First-principles data

| crystal | system | method | remark | spin-up minus spin-down s-electron count in the atomic PAW sphere [electrons] | atomic p spin population (PAW sphere) [electrons] | d-orbital spin population in the atom's PAW sphere [electrons] |
|---|---|---|---|---|---|---|
| InGaZnO4 in the amorphous phase | In atom (neighbours O at 2.10, 2.11, 2.15, 2.20 and 2.27 Å; nearest metal Zn at 3.03 Å; 4.53 Å from the defect) at an O vacancy (charge +1; the missing O was bonded to 2 Ga and 1 Zn; nearest metals Ga at 1.7 Å, Zn at 1.9 Å, In at 2.8 Å, Ga at 2.8 Å and In at 3.4 Å) | HSE06 on r2SCAN geometries | a learned potential made the glass; this form is never the stable one in HSE06 | 0.004 | 0.002 | 0.001 |